First-principles data

Task: estimate the HSE06 result for Si on Sb's site in Al8SbAs7 in F-43m (an ordered alloy).
Answer: d_min(Si–Al), q = 0 2.41 Å, distance of the Si atom from the lattice site, charge 0 0.05 Å, d_min(Si–Al), q = -1 2.39 Å and distance of the Si atom from the lattice site, charge -1 0.01 Å